Simulation summary

InAg₆Si (P4/mmm, no. 123), ε_biax = +1.5% in the (001) plane | LAK | DOS within ~0.2 eV of E_F: 0.300 states/eV per atom